Computed values

GGA-PBEsol gives the (100) face of cubic GeTe in Fm-3m (12.0 Å thick film) (remark: doubtful: the cells may differ in a second way, such as a distortion that only some of them made, so their differences needn't come from the stated change) a mean distance to the nearest neighbour of 2.750 Å, a distance between the film's outermost nuclei of 9.006 Å and a shortest distance between two atoms of 2.734 Å.